Simulation summary

r2SCAN gives substitutional nitrogen (N_O) near the interface in an amorphous SiO2-on-InGaZnO4 stack, both layers amorphous (6.5 Å into the a-InGaZnO4 from interface 1) (remark: one site in one model; the glass itself may hold the carrier; includes a wider rearrangement of the stack; an unsure charge correction; the same calculation in HSE06 missed its lab check) a +5/+4 trap level above the valence band edge of amorphous InGaZnO4 of 1.17 eV and a +4/-1 trap level above the valence band edge of amorphous InGaZnO4 of 1.23 eV. PBEsol ΔSCF on r2SCAN geometries gives a Mo atom (bonded to 1 O at 2.21 Å, 9 Mo at 2.59 to 3.25 Å and 1 Al at 2.75 Å; bonded to the added Al; in the electrode's outer plane) at Al on Mo's site (1.0 Å outside the electrode's outer plane) in a stack of amorphous Al2O3 between Mo(110) electrodes with 6.2 more O per nm² (remark: atoms' shifts narrowly missed their lab check; one small model of the interface; the stack has a lower, rebuilt form) a Mo 3d5/2 BE (vs. EF, calibrated to one measured line) of 227.88 eV, a Mo 3d BE shift vs. the mean BE inside the defect-free electrode of -0.25 eV, an initial-state part of ΔEB(Mo 3d) w.r.t. the mean EB of interior electrode sites with the defect absent of -0.16 eV and a ΔEB(Mo 3d), final-state component, with zero at the mean line inside the electrode of the defect-free stack of -0.09 eV. HSE06 gives a V_O complex with 2 N replacing 2 neighboring O, near the a-La2O3/a-SiO2 interface (0.5 Å into the a-La2O3 from interface 1) (remark: one site in one model) an integrated spin density in charge state -1 of 1 μB and a max. Hirshfeld spin per atom (Si, q = -1) of 0.40 μB. HSE06+D3(BJ) gives S on O's site near the interface of amorphous HfO2 on monolayer WS2 (3.0 Å into the amorphous HfO2 from interface 1, at a site bonded to 3 Hf) (remark: one site in one model; one charge is only metastable; includes a wider rearrangement of the stack; this method missed its lab check) a thermodynamic charge transition level ε(+1/0) relative to the valence band maximum of monolayer WS2 of -0.23 eV, an EC − ε(+1/0) for monolayer WS2 of 2.30 eV, a +1/0 trap level above the valence band edge of amorphous HfO2 of 1.05 eV and an energy from the +1/0 transition level up to the amorphous HfO2 CBM of 4.50 eV. r2SCAN predicts that InAlP2 (space group P-4m2) with 12.5% of the In atoms replaced by Be (1.4×10²¹ cm⁻³) (ordered alloy, periodic dopants in charge state q = 0, undoped lattice parameters from r2SCAN, w/o SOC) (remark: not checked against measurements) has a hole Fermi energy Ev − EF of the undoped host at equal hole density in the rigid-band approximation of 0.297 eV and a rigid-band density of states at the Fermi level of the undoped host at the same hole concentration of 9.4e+21 per eV per cm³. PBEsol predicts that iridium diffusion along the (10-11)[1-210] symmetric tilt grain boundary in hexagonal close-packed ruthenium (remark: the same calculation in r2SCAN missed its lab check) has a diffusion barrier of the Ir_RuV_Ru pair along [1-210] of 2.01 eV and a diffusion barrier of the Ir_RuV_Ru pair along [10-1-2] of 2.80 eV. LAK ΔSCF on r2SCAN geometries predicts that a Ga atom (neighbours O at 1.84, 1.90, 1.96 and 1.96 Å; H at 1.70 Å; nearest metal Ga at 3.20 Å; 1.7 Å from the defect) at interstitial H (charge -1; as H on metal; nearest metals Ga at 1.7 Å, Ga at 1.8 Å, Ga at 2.7 Å, Ga at 2.9 Å and Zn at 3.2 Å) in amorphous In-Ga-Zn-O (In:Ga:Zn = 1:4:1) (remark: not checked against measurements; a learned potential made the glass; usually not the lowest form at this charge; without the cell's charged background, about 0.2 eV higher per unit of positive charge) has a Ga 2p XPS binding energy shift vs. the mean over Ga atoms in the defect-free film of -0.51 eV. ωB97X-D3(BJ) predicts that the post-reaction complex of the ligand exchange MoOCl4 + In(CH3)3 → MoO(CH3)Cl3 + In(CH3)2Cl in the gas phase (spin multiplicity 1) has a ΔS(298 K, 1 bar) relative to separated reactants of -178.8 J/(mol K), a length of the additional Cl-In bond between the two reactants of 2.58 Å, a Mayer bond order (MBO) of the additional Cl–In bond linking the reactants of 0.40 and a sum of Hirshfeld atomic charges Σq over the fragment from reactant 1 of -0.16 e. HSE06 on r2SCAN+rVV10 geometries gives Be-substituted wurtzite ZnO (25% cation-site substitution) ((0001) film, equibiaxial strain -1%, one SQS realization (Zn36Be12O48), lowest unconstrained path found for polarization switching in 48 f.u.) a theoretical E_gap (at the transition state) of 3.4 eV. r2SCAN with semicore states gives an O atom (bonded to 3 In and 1 Zn at 2.00 to 2.37 Å) in amorphous In-Ga-Zn oxide (In:Ga:Zn = 5:1:3) (defect-free, quenched sample 5) (remark: such values missed their lab check; a learned potential made the glass) a ¹⁷O NMR quadrupolar coupling parameter C_Q of 1.20 MHz. DD-PBE0 gives H_i in a-In-Zn-O (In:Zn = 1:2) (number of atoms: 156, sample index: 2, Fermi level: CBM, reference: ½H2) (remark: a learned potential made the glass; not checked against measurements; includes a lasting rearrangement of the glass) a minimum E_form over sites (q = -1, hydroxyl next to 2 trapped electrons) of -0.20 eV. r2SCAN ΔSCF on r2SCAN+rVV10 geometries gives a surface Ta atom (bonded to 5 N, and to F of the adsorbate; 0.7 Å below the adsorbate-free surface's top heavy atom) beside intact adsorbed hexafluorobutadiene on clean (100) facet of the cubic polymorph of TaN (distorted structure) (coverage 0.65 × 10¹⁴ cm⁻²) (remark: its lab check passed, but had no case like this; the thin slab distorts; the surface is metastable, as it has a lower form; the slab is probably too thin, so it may be 0.4 eV off; at best metastable, as a reacted form is lower) an EB(Ta 4f7/2) − EB(substrate Ta 4f7/2) of 0.04 eV, a Ta 4f7/2 XPS shift due to initial-state effects, measured from the substrate's own peak of -0.03 eV and a final-state term of ΔEB(Ta 4f7/2) relative to the substrate peak of 0.07 eV. r2SCAN+rVV10 gives a single Ag adatom at a close-packed step of Ta(110) (remark: the program warned about an electronic state; the slab's magnetism may be an artefact) an E(step foot) − E(terrace) of -0.279 eV. DD-r2SCAN predicts that a pair made of silver at the zinc position and sodium at the zinc position (Ag_Zn–Na_Zn) in ZnO (charge-state-specific ground-state geometry) (remark: not checked against measurements) has a (0/-) charge transition level above the VBM of 1.06 eV, a pressure coefficient of ε(0/-1) − EV of -7 meV/GPa and a pressure coefficient of EC − ε(0/-1) of 23 meV/GPa. LC-ωPBE-D3(BJ)/SMD//B3LYP-D4 gives breaking of the Al–O bond in the Al2O3 model compound Al(OH)2(H2O)-OAl(OH)2(H2O) by the HO2⁻ ion (its O–O bond remaining unbroken) under aqueous conditions (3 extra explicit H2O, [etchant] = 1 M, incoming ligand coordinates to the metal first) (remark: this method missed its lab check; includes the metal's uptake of water; the metal may hold too few waters; forms with a further bridge, which can be much lower, were left out) a Gibbs free energy of the first intermediate (bond intact, new non-water ligand on the metal) relative to the separated reactants at 25 °C of -24.1 kJ/mol. RPBE on r2SCAN geometries gives vacancy-mediated migration of silicon in cubic Al (Fm-3m) (substitutional on the Al site, paired with V_Al) (remark: not checked against measurements) an Em (3D) of 0.55 eV, a highest transition-state energy among the impurity hops, referenced to the ground-state impurity–vacancy complex of 0.55 eV and a binding energy of the solute–vacancy pair (positive values mean binding) of 0.06 eV. binary-encounter-Bethe (BEB) theory on G0W0 levels//ωB97X-D3(BJ) predicts that gaseous RuS2 (name: ruthenium disulfide) (remark: not checked against measurements; a ground state's spin is unsure) has a ⟨σ_ion v⟩ for Maxwellian electrons at kT_e = 2 eV of 7.6e-16 m³/s, a ⟨σ_ion v⟩ for Maxwellian electrons at kT_e = 3 eV of 5.1e-15 m³/s, a ⟨σ_ion v⟩ for Maxwellian electrons at kT_e = 5 eV of 2.7e-14 m³/s and a ⟨σ_ion v⟩ for Maxwellian electrons at kT_e = 10 eV of 1.2e-13 m³/s. PBEsol on r2SCAN+rVV10 geometries gives the Ir(111)/Pca2_1-Hf0.5Zr0.5O2(111)/Ir(111) junction in short circuit (6 cation planes thick, ordered alloy, fcc Ir strained to fit the film, abrupt single-domain model, polarization counted from cubic fluorite, with 1/2 O added for each outermost cation at its top interface) (remark: not checked against measurements; such voltages were far off in lab checks, mostly with the wrong sign) a built-in bias from the top-minus-bottom electron barrier difference at zero electric displacement of 0.47 V. rev-vdW-DF2 gives the transition state for diffusion of N into the Al-terminated θ-CuAl2(001) surface (the weakest-bound atom of a 9.6 N atoms/nm² adlayer (7 per cell), others kept on the surface, between its most stable site within 2.15 Å below the surface and that 2.15–5 Å deep) (remark: the layer reconstructs the surface, and other reconstructions may be lower; a whole plane shifted sideways, so it may depend on the slab's size; the saddle leads to a state with another adatom moved) a vertical offset of N above the highest atoms of the clean substrate of -0.78 Å, a shortest d(N–Al) of 1.83 Å, a shortest d(N–Cu) of 2.25 Å, a shortest distance from this nitrogen atom to another nitrogen atom of the layer of 2.71 Å and a Bader charge of the nitrogen atom of -2.11 e. PBEsol gives polar orthorhombic (Pca21) ZrO2 with uncompensated vacancies on 1.56% of the O sites ((001) film at -2% biaxial strain, Zr32O63 cell, uniform polarization reversal with oxygen crossing the cation planes, through Pbcm) (remark: the same calculation in r2SCAN+rVV10 missed its lab check; real films switch at far lower fields) an intrinsic switching field from the maximum slope of the energy path, forward of 16.6 MV/cm and an intrinsic Ec from the steepest slope of the path (backward) of 16.6 MV/cm. ωB97X-D3(BJ) gives the homogeneous gas-phase silylation step ZrF4 + Si2Cl6 → Zr(SiCl3)F3 + SiCl3F (remark: an atom bridges the metal and another atom in the product) a Zr-Si distance (new bond, first product) of 2.68 Å, a MBO(Zr–Si) for the new bond in the first product of 0.73 and a Hirshfeld charge q(Zr) in the first product of 0.80 e. HSE06 on r2SCAN geometries gives an O atom (bonded to 1 In, 1 Ga and 1 Zn; 3.21 Å from the defect) at an O vacancy holding one H (charge -1; as H on metal; the missing O was bonded to 1 Ga and 3 Zn; nearest metals Ga at 1.8 Å, Zn at 1.9 Å, Zn at 2.5 Å, Zn at 2.9 Å and Zn at 3.3 Å) in amorphous In-Ga-Zn-O (In:Ga:Zn = 2:1:3) (remark: such values missed their lab check; a learned potential made the glass; it may ionize in a larger cell; metals trap two of the electrons, and in HSE06 such forms are almost never as stable as charge +1) a ¹⁷O NMR quadrupolar coupling parameter C_Q of 5.41 MHz. HISS gives interstitial-type O defect near the boundary of non-crystalline HfO2 on non-crystalline InGa3Zn2O8 (site 1.0 Å deep on the a-InGa3Zn2O8 side of interface 2, coordination 1 Hf + 1 In + 2 O for q = +2, 2 Hf + 1 In for q = -2) (remark: one site in one model; the glass itself may hold the carrier; not converged with the cell's size; the same calculation in HSE06 missed its lab check) a +2/+1 trap level above the valence band edge of amorphous InGa3Zn2O8 of 0.66 eV. HSE06 gives Al on Ge's site next to Al on Ge's site in rutile GeO2 (P42/mnm) (charge -1, spin 1/2, about Cs symmetry, nucleus: O with 2 Ge at 1.85 to 1.88 Å and 1 Al at 1.88 Å, 2.65 Å from the atom with the most spin, mean of 2 alike) a ¹⁷O A_iso of -3.10 MHz, an electron–nuclear dipolar coupling constant T for ¹⁷O (A∥ = A_iso + 2T) of -4.40 MHz, a ¹⁷O quadrupole coupling constant of 6.34 MHz, an electric field gradient asymmetry parameter of 0.73, a Voronoi spin population of the atom of 0.022 electrons and a local s-channel spin population (PAW-sphere projection) of 0.001 electrons.